[PBEsol] YbPd2Si2 [I4/mmm]: density of states within about 0.2 eV of the Fermi level = 0.537 states/eV per atom
[HSE12s+SOC] LaZrCo2Si2 [P-3m1], biaxial ε∥ = -3%, (0001) plane: density of states within about 0.2 eV of the Fermi level = 0.443 states/eV per atom, energy relative to the unstrained cell = 23.70 meV/atom, mean in-plane stress, positive in tension = -7.090 GPa
[LDA] LaAg2SnGe [I4mm]: density of states within about 0.2 eV of the Fermi level = 0.239 states/eV per atom
[TM] B2 cobalt aluminide, shear strain of +1.2% between the [110] and [001] directions: density of states within about 0.2 eV of the Fermi level = 0.424 states/eV per atom, mean Fermi velocity = 3.065 10⁵ m/s, energy relative to the unstrained cell = 0.784 meV/atom, shear stress = 1.959 GPa
[LDA] CoGe [Pnma]: density of states within about 0.2 eV of the Fermi level = 0.816 states/eV per atom
[LDA] ZrNbGeS6 [P3m1]: density of states within about 0.2 eV of the Fermi level = 0.284 states/eV per atom
[LDA] Ti3Ru [Immm]: density of states within about 0.2 eV of the Fermi level = 1.139 states/eV per atom, mean Fermi velocity = 2.615 10⁵ m/s
[rev-vdW-DF2] TiTaCo2Si2 [Amm2], (010) in-plane biaxial strain of -3.6%, no out-of-plane cell relaxation: density of states within about 0.2 eV of the Fermi level = 0.745 states/eV per atom, energy relative to the unstrained cell = 45.83 meV/atom, mean in-plane stress, positive in tension = -16.80 GPa
[OFR2] TaRhPtCu [F-43m]: density of states within about 0.2 eV of the Fermi level = 0.737 states/eV per atom, mean Fermi velocity = 3.692 10⁵ m/s
[r2SCAN] FePt2Cu [P4/mmm]: density of states within about 0.2 eV of the Fermi level = 0.546 states/eV per atom, mean Fermi velocity = 5.668 10⁵ m/s, spin polarisation near the Fermi level = -42.83 %, largest spin moment on one atom = 3.353 μB
[rev-vdW-DF2] ZrPt8 [I4/mmm]: density of states within about 0.2 eV of the Fermi level = 0.932 states/eV per atom
[PBEsol] LaScNi4In2 [P-6m2], with the lattice vectors of LaYNi4In2: density of states within about 0.2 eV of the Fermi level = 0.692 states/eV per atom
[PBEsol] La3Zn2Sn [P4/mmm]: density of states within about 0.2 eV of the Fermi level = 0.926 states/eV per atom, shear modulus (Hill average) = 22.44 GPa, Young's modulus (Hill average) = 59.09 GPa, elastic constant C11 = 65.88 GPa, elastic constant C12 = 44.74 GPa, elastic constant C13 = 46.66 GPa
[r2SCAN] Ca3Ag2Zn [Cmmm]: density of states within about 0.2 eV of the Fermi level = 0.778 states/eV per atom, Drude plasma energy (mean over directions) = 6.071 eV, resistivity times mean free path, ρλ (mean over directions) = 9.954 10⁻¹⁶ Ω m²
[r2SCAN] Lu2Pd2PBiO2 [P4mm]: density of states within about 0.2 eV of the Fermi level = 0.592 states/eV per atom
[r²SCAN+rVV10] VPd2Al [Fm-3m] (remark: not the ground state): density of states within about 0.2 eV of the Fermi level = 0.718 states/eV per atom, mean Fermi velocity = 4.002 10⁵ m/s, spin polarisation near the Fermi level = 34.50 %, largest spin moment on one atom = 2.029 μB